DFT results

Calculations on Rb5Ni2Pd3F15 [P6_3/mmc] with r2SCAN+U yield a ρ of 4.97 g/cm^3 and an energy relative to competing phases of 5 meV atom⁻¹.
Calculations on K3Nb5O10 [Amm2] with DFT (PBEsol) yield a ρ of 4.95 g/cm^3 and a Fermi-level density of states of 0.32 per eV per atom.